DFT results

| Crystal | Space group | System | Functional | Result |
|---|---|---|---|---|
| orthorhombic Al1 La2 Ni2 | Immm | - | GGA-PBEsol | density of states within about 0.2 eV of the Fermi level 0.796 states/eV per atom; shear modulus (Hill average) 24.60 GPa; Young's modulus (Hill average) 66.98 GPa; Poisson's ratio (Hill average) 0.361; longitudinal speed of sound in a polycrystal 4.022 km/s; transverse speed of sound in a polycrystal 1.875 km/s |
| rhombohedral Mg1 S2 Se2 Sn3 | R3m | - | GGA-PBEsol | density of states within about 0.2 eV of the Fermi level 0.037 states/eV per atom |
| tetragonal Fe3 Zn1 | P4/mmm | - | LDA | density of states within about 0.2 eV of the Fermi level 0.784 states/eV per atom; mean Fermi velocity 3.619 10⁵ m/s; spin polarisation near the Fermi level -26.48 %; largest spin moment on one atom 2.456 μB |
| TiRh5 | Cmmm | -1% uniaxial strain along [001] | HSE | density of states within about 0.2 eV of the Fermi level 0.662 states/eV per atom; energy relative to the unstrained cell 1.288 meV/atom; uniaxial stress, positive in tension -2.909 GPa |